Hf2Pt8AlNi5 (P1), two solute atoms far from each other by r2SCAN (remark: doubtful: the cells may differ in a second way, such as a distortion that only some of them made, so their differences needn't come from the stated change) -> interaction energy of the pair (negative for attraction) 1.396 eV
Mg5Pt20Zn13Sn2 (P1), two solute atoms far from each other by PET-OMat-S (machine-learned potential) -> interaction energy of the pair (negative for attraction) 0.284 eV